a Σ5(210) grain boundary in Cu with S in hole 1 was studied in r2SCAN, where its average segregation energy per defect equals -1.25 eV, its grain boundary energy equals -0.39 J m-2 and its volume expansion per unit boundary area equals 1.34 angstrom.
a (10-11) grain boundary in Ru with O in hole 3 was studied in r2SCAN, where its average segregation energy per defect equals -0.63 eV, its grain boundary energy equals -0.19 J m-2, its volume expansion per unit boundary area equals 0.630 angstrom and its grain boundary specific resistivity equals 0.664 fΩ m².